Computed values

TiRu (#221), vacancy-mediated migration of Ir, substitutional on the Ru site, paired with V_Ru | RPBE on r²SCAN geometries (remark: not checked against measurements; an upper bound; activation energies built on it missed their lab check) | barrier to long-range 3D migration 4.36 eV | highest transition-state energy among the impurity hops, referenced to the ground-state impurity–vacancy complex 3.72 eV
short-circuited TiN(111)/Hf0.5Zr0.5O2(001)/TiN(111) capacitor with a polar Pca2_1 film and Ti-terminated electrodes, 8 cation planes thick, ordered alloy, rock-salt TiN strained to fit the film, abrupt single-domain model, polarization counted from cubic fluorite, with La in place of all the outermost cations and 1/2 O removed for each outermost cation at its top interface | RPBE on r²SCAN+rVV10 geometries (remark: not checked against measurements; sensitive to spin) | shift in the average of the top and bottom electron barriers on switching the polarization from down to up -0.13 eV
reaction Ru(Me-amd)2(CO)2* + O* → Ru(Me-amd)(CO)2* + CH3NC(CH3)(O)NCH3* on Ru(0001) precovered with 7.5 O per nm², 1.59 nm² cell, Me-amd: N,N'-dimethylacetamidinate | harmonic transition-state theory on optB88-vdW//rev-vdW-DF2 (remark: the same calculation in rev-vdW-DF2 missed its lab check on clean surfaces' barriers; the barrier may be far too high, as the path may not begin at the reactant's lowest pose; the barrier may be too low, as DFT didn't follow the whole path; a lower path may have been missed; only an estimate, as no saddle converged; may be too fast, as any rise to the separated fragments isn't counted) | log10 of the forward rate constant in s⁻¹ at 200 °C, per site at unit coverages -25.2 | log10 of the forward rate constant in s⁻¹ at 300 °C, per site at unit coverages -17.8 | log10 of the forward rate constant in s⁻¹ at 400 °C, per site at unit coverages -12.5
the reaction Ir(EtCp)(chd)(g) + 39/2 O3(g) → Ir(s) + C6H6(g) + 7 CO2(g) + 39/2 O2(g) + 11/2 H2O(g), chd: 1,3-cyclohexadiene | optB88-vdW//rev-vdW-DF2 (remark: this method missed its lab check, putting depositions too far uphill) | reaction energy (electronic) -67.91 eV | ΔG_rxn (200 °C, each gas at 1 bar) -76.36 eV | ΔG_rxn (300 °C, each gas at 1 bar) -78.18 eV | ΔG_rxn (400 °C, each gas at 1 bar) -79.95 eV
Pca2_1 HfO2 (011) slab in vacuum (4 cation layers), spontaneous polarization along c, positive termination takes up 1 OH⁻ and negative termination 1 H⁺, both per 37 Å² | r²SCAN on r²SCAN+rVV10 geometries (remark: not checked against measurements; the bare film is only metastable) | adsorption energy ΔE_ads of H2O on the bare slab, normalized per pair of surface charges added (negative if stabilizing) -3.398 eV
ZrB2 (#191), Cd on the Zr site, chemical potentials bounded by the elemental phases or spontaneous vacancy formation, competing compounds not considered | PBEsol on r²SCAN geometries (remark: not checked against measurements; may not be converged with the cell's size) | heat of solution of bulk cadmium at the Zr-rich limit 5.67 eV | heat of solution of bulk cadmium at the B-rich limit 2.42 eV
reaction HfHCpCl* → HfH(Cp)* + Cl* on Hf/N-terminated HfN(100) | rev-vdW-DF2 | dTS(Hf-Cl), breaking bond 3.37 Å | imaginary frequency of the transition state (magnitude, rigid slab) 73 cm⁻¹ | q_ads(TS), net Bader charge -0.73 e | zero-point energy contribution to the forward activation barrier -0.03 eV
amorphous ternary oxide containing indium and zinc in a mole ratio of 2 to 1, In atom (bonded to 5 O at 2.05 to 2.28 Å), quenched sample no. 4, free of defects | DFT (r2SCAN) (remark: such values missed their lab check, which had only other elements; a learned potential made the glass) | C_Q(¹¹⁵In) 269 MHz | EFG asymmetry parameter η 0.34
amorphous ternary oxide containing indium and gallium in a mole ratio of 1 to 1, O atom (bonded to 1 In and 2 Ga; 2.60 Å from the defect) at an O vacancy with one H 4.3 Å away (charge -1; as H on metal; the missing O was bonded to 1 In and 2 Ga; the metals nearest to the vacant site are Ga at 1.6 Å, Ga at 1.7 Å, In at 1.8 Å, Ga at 2.7 Å and Ga at 4.2 Å) | HSE06 on r²SCAN geometries (remark: such values missed their lab check; a learned potential made the glass; metals trap two of the electrons, and in HSE06 such forms are almost never as stable as charge +1) | C_Q(¹⁷O) 4.77 MHz
cubic zinc-blende AlN with 12.5% of the cations substituted by Zn and 12.5% by Sn, relaxed lattice parameters and positions (zero stress), one Al36Zn6Sn6N48 SQS, no configurational averaging | DFT-PBEsol (remark: not checked against measurements) | a-axis length 4.468 Å
W single atom on pristine 1T-phase PtS2 monolayer, free-standing, in its most strongly bound position | r²SCAN+rVV10 (remark: at its deepest site the atom has taken the place of one Pt, which it pushed off) | d⊥ from the sheet mid-plane 0.44 Å | net Bader charge of W 1.68 e | Hirshfeld spin moment of W 0.93 μB | net spin moment 2 μB | minimum W–S separation 2.26 Å | minimum W–Pt separation 2.51 Å
amorphous ternary oxide containing indium and gallium in a mole ratio of 1 to 5, Ga atom (bonded to 5 O; 2.33 Å from the defect) at an O vacancy (charge 0; the missing O was bonded to 4 Ga; nearest metals Ga at 1.5 Å, Ga at 2.0 Å, Ga at 2.3 Å, Ga at 2.4 Å and Ga at 3.3 Å) | DFT (r2SCAN) (remark: such values missed their lab check; a learned potential made the glass) | ⁷¹Ga NMR quadrupolar coupling parameter C_Q -14.5 MHz | EFG asymmetry parameter η 0.23
decomposition of adsorbed Co(CO)3(NO) to adsorbed Co(CO)2(NO) and adsorbed CO on Co/Si-terminated CoSi2(110) | harmonic transition-state theory on optB88-vdW//rev-vdW-DF2 (remark: the same calculation in rev-vdW-DF2 missed its lab check on barriers; the barrier may be far too high, as the path may not begin at the reactant's lowest pose; it probably has a faster way to split; the saddle is mainly another motion than the bond's breaking) | log10(k_rev/s⁻¹) at 300 °C, per site at unit coverages 1.5 | common logarithm of the reaction probability per molecule striking the surface from the gas at 300 °C 0.0
Rh (#225), pure shear stress on the (001) plane in the [110] direction | DFT (r2SCAN) | ε⊥ (normal to the slip plane) at shear strain γ = 1.4% 0.0 % | ε⊥ (normal to the slip plane) at shear strain γ = 3.5% 0.2 % | ε⊥ (normal to the slip plane) at shear strain γ = 7% 0.8 % | ε⊥ (normal to the slip plane) at shear strain γ = 10.5% 1.7 %
CoCp2 adsorbed on 4H-SiC(0001), with one H on each top Si atom, 1.02 intact molecules per nm² | HSE06-D3//r²SCAN+rVV10 (remark: not checked against measurements; the gap nearly closes, so it's sensitive to the cell and method) | binding energy to the surface (negative if bound) -0.45 eV
wet-etch step in which aqueous OH⁻ breaks the Si-N bond of the SiCN cluster model SiF3-N(CH3)SiH3, 1 M etchant, 3 more waters treated explicitly, associative channel | PBE0-D3(BJ)/SMD//B3LYP-D4 (remark: this method missed its lab check; in ωB97M-V/SMD it lies below a neighboring minimum, so is no barrier from that side) | Gibbs energy ΔG of transition state 3 (hydrogen transfer step) with respect to infinitely separated reactants at 25 °C -25.9 kJ mol⁻¹ | ΔG‡ of TS4 (Si–N bond scission) measured from the separated reactants at 25 °C -39.0 kJ mol⁻¹
oxygen interstitial near the heterointerface of an amorphous Al2O3 film on amorphous In3GaZn2O8, in a-Al2O3, 0.3 Å from interface 1, nearest neighbours 3 Al (q = 0) and 3 Al + 1 In (q = -2) | HISS (remark: one site in one model; the defect moves or rebonds away from this site; its depth differs with its charge; the same calculation in HSE06 missed its lab check) | Hubbard U of the defect level, U_eff, with q = -1 as the middle charge state -0.90 eV
amorphous TiB2 with one Ti atom replaced by Au, mean across local environments, one per site | PBEsol on r²SCAN geometries (remark: not checked against measurements; a learned potential made the glass; some hops don't start from their lowest state; some hops differ from the host atom's; sites were chosen for an easy hop of the host's atom) | impurity–vacancy binding energy with a neighboring V_Ti (positive values mean attraction) 0.16 eV
Si(CH3)3* fragmentation step giving Si(CH3)2* + CH3* on an Co(0001) slab | optB88-vdW//rev-vdW-DF2 (remark: the same calculation in rev-vdW-DF2 missed its lab check) | intrinsic activation energy of the surface step, from the adsorbed reactant 0.47 eV
reaction intermediate of TaH(CH3)2Cl2 + AlH3 → TaH2(CH3)Cl2 + AlH2(CH3) (ligand exchange, gas phase), 2S+1 = 1, both reactant-side and product-side bonds present | PBE0-D3(BJ)//ωB97X-D3(BJ) (remark: not checked against measurements) | enthalpy change from the free reactants at 298 K -99.5 kJ mol⁻¹
the reaction Ti(CH3)Cl3* → Ti(CH2)Cl3* + H* on Si-terminated C54-TiSi2(111) precovered with 8.8 Si per nm², 1.36 nm² cell | rev-vdW-DF2 (remark: this method missed its lab check on clean surfaces' barriers; the clean surface was searched harder than the layer; only an estimate, as no saddle converged) | transition-state energy relative to that on the clean surface, both referenced to the gas phase 0.52 eV
single-silanol-terminated (101) surface of α-cristobalite SiO2 with a hydroxyl density of 4.9 nm⁻², etch step (*NH)(*O)2SiF + HF(g) + NH3(g) → (*NH)(*O)SiF2 + *OH + NH3(g) (HF breaking the Si-O back bond, with NH3 as the proton's relay; NH in place of one of the site's O neighbours), simulation cell of 1.63 nm² | transition-state theory on rev-vdW-DF2//r²SCAN+rVV10 (remark: r2SCAN+rVV10 missed its lab check on barriers; a barrierless path may exist; a proton is already shared or passed in the adsorbed state; the products lie above the transition state; the saddle may be that of another motion) | log10 of the rate constant in s⁻¹ for reaction from the adsorbed state at 250 °C 1.2 | log10 of the rate constant in s⁻¹ for reaction from the adsorbed state at 600 °C 6.2
HCOOH* dissociation into HCO* and OH* on Mo(110) with 2.7 preadsorbed CH2CHCH2 per nm², in-plane cell area 1.12 nm² | harmonic transition-state theory on optB88-vdW//rev-vdW-DF2 (remark: the same calculation in rev-vdW-DF2 missed its lab check on clean surfaces' barriers; any barrier to entering the layer is left out) | decadic logarithm of the reactive sticking coefficient at 300 °C in the absence of blocking by the layer 0.0
gas-phase dissociative electron attachment e⁻ + Zr(SiH3)(NMe2)3 → Zr(NMe2)3⁻ + SiH3 | PBE0-D3(BJ)//ωB97X-D3(BJ) (remark: not checked against measurements) | thermodynamic threshold energy at 0 K 2.75 eV
gaseous Cu(nacnac)(CNMe), name: (N,N'-dimethyl-2,4-pentanediiminato)(methyl isocyanide)copper | B2GP-PLYP-D3(BJ)//ωB97X-D3(BJ) (remark: not checked against measurements; the ion is at best metastable; a dipole-bound anion wouldn't show in this basis) | electron affinity E(optimized neutral) − E(optimized anion) -0.32 eV
beta-Ga2O3 (#12), Hf on the Ga site adjacent to Fe on the Ga site, charge +1, spin 5/2, on the Ga site with 6 O at a mean 2.00 Å and the Ga site with 6 O at a mean 2.00 Å, about C1 symmetry, nucleus: O with 1 Ga at 1.85 Å, 1 Fe at 2.01 Å and 1 Hf at 2.01 Å, 2.01 Å from the atom with the most spin | r²SCAN on HSE06 geometries (remark: in a test radical the isotropic part was over 25% off the all-electron value) | ¹⁷O Fermi contact term -13.9 MHz | anisotropic part b of the ¹⁷O hyperfine interaction (A∥ = a_iso + 2b) -2.20 MHz
Re (#194), free-standing (10-11) nanofilm (thickness 1.9 nm), 18-atomic-layer slab, Re termination on both sides, each cut 0.35 Å above the adjacent layer, 300 K, current ∥ [1-210] | PBEsol + non-self-consistent spin-orbit coupling on rescaled r²SCAN geometries (remark: not checked against measurements) | G_ball/W 20.0 G₀/nm | ballistic Landauer conductance per cross-sectional area G/A 0.819 ×10¹⁵ S/m² | conductance per unit cross section relative to bulk in the ballistic limit 0.842 | relative conductivity σ/σ_bulk (constant-τ approximation, same τ for both) 0.602
uncovered Cu(110) surface, reaction Ti(NMe2)4 → Ti(NMe2)3* + NMe2* (dissociative adsorption), A = 1.08 nm² per surface cell | transition-state theory on rev-vdW-DF2//r²SCAN+rVV10 (remark: r2SCAN+rVV10 missed its lab check on barriers; a structure isn't fully relaxed; crowded by its periodic images) | log10 of the rate constant in s⁻¹ from the adsorbed state at 100 °C 3.0 | log10 of the rate constant in s⁻¹ from the adsorbed state at 200 °C 5.1 | log10 of the rate constant in s⁻¹ from the adsorbed state at 300 °C 6.4 | log10 of the rate constant in s⁻¹ from the adsorbed state at 400 °C 7.4
missing Si atom close to the Si3N4/Si(001) heterointerface, 5.4 Å from interface 1 into the Si, bonded to 4 Si atoms | DFT (r2SCAN) (remark: one site in one model; shallow levels aren't counted) | ground-state charge state in the p-type limit (EF at the Si VBM) 0.00 e | equilibrium defect charge for the Fermi level at EC of Si -1 e
TaB2 (P6/mmm), Nb migration by the vacancy mechanism, on Ta's site, paired with a vacancy of Ta | DFT (r2SCAN) (remark: not checked against measurements; the ideal crystal is unstable in this method) | solute–vacancy binding energy (positive = attractive) -0.01 eV
amorphous Ga-Zn oxide (Ga:Zn = 5:1), O atom (neighbours Ga at 1.87 Å (which has 4 O), Ga at 1.89 Å (5 O), Ga at 2.07 Å (5 O); 4.46 Å from the defect) at an O vacancy holding one H (charge 0; as H on metal; the missing O was bonded to 3 Ga; nearest metals Ga at 1.5 Å, Ga at 2.9 Å, Ga at 3.1 Å, Ga at 3.2 Å and Ga at 3.3 Å) | LAK on r²SCAN geometries (remark: a learned potential made the glass; this form is never the stable one in HSE06) | s-orbital spin population in the atom's PAW sphere 0.008 electrons | α minus β p-electron population in the atom's PAW sphere 0.068 electrons
the gas-phase reaction Sc(OtBu)3 + NH3 → Sc(NH2)(OtBu)2 + tBuOH | transition-state theory on r²SCAN-D4//PBE0-D3(BJ) (remark: not checked against measurements; the saddle lies below the separated products; the reactants first form a complex; the barrier from the reactants' complex may be much higher) | log10 of the pseudo-first-order rate coefficient (s⁻¹) at 200 °C under 100 Pa of the co-reactant -0.8 | log10 of the pseudo-first-order rate coefficient (s⁻¹) at 300 °C under 100 Pa of the co-reactant 0.7 | log10 of the pseudo-first-order rate coefficient (s⁻¹) at 400 °C under 100 Pa of the co-reactant 1.8